First-principles data

With HSE06 hybrid DFT, we obtain for C₅H₉ClN₆O₂ (P2₁) a calculated E_g of 3.79 eV.

Calculations on MgGa2TeSe3 (P1) with r2SCAN+rVV10 yield a B/G ratio of 1.89, a P-wave velocity V_P of 3.72 km s⁻¹, a transverse speed of sound of 2.07 km s⁻¹, an average elastic wave velocity v_m of 2.30 km s⁻¹, a Debye temperature θ_D of 229 K and a minimum lattice contribution to the thermal conductivity of 0.49 W/m-K.